Computed values

formula	symmetry	case	method	remark	r2SCAN+U Boltzmann-transport lattice thermal conductivity κl along the highest-κ direction at 300 K [W/mK]	orientation-averaged κph at 300 K with all elements monoisotopic (Boltzmann transport, r2SCAN with a Hubbard U correction) [W/mK]	a-axis lattice thermal conductivity κ_lat at 300 K (r2SCAN+U, phonon BTE) [W/mK]	lattice thermal conductivity along the b axis at 300 K (BTE, r2SCAN+U) [W/mK]	lattice thermal conductivity along the c axis at 300 K (BTE, r2SCAN+U) [W/mK]
HfVO4	P2/c	temperature: 300	r2SCAN+U	without scattering by spins	9.68	8.29	9.53	6.02	9.21
NiAsO3	P-1	temperature: 300	r2SCAN+U	without scattering by spins	8.13	6.08	6.82	4.90	6.76
O'3-NaNiO2	C2/m	temperature: 300, grain: 20	r2SCAN+U	without scattering by spins	29.63	17.32	13.10	29.63	8.58
VSCl	C2/m	temperature: 300	r2SCAN+U+rVV10	without scattering by spins	20.89	11.89	1.80	20.89	12.87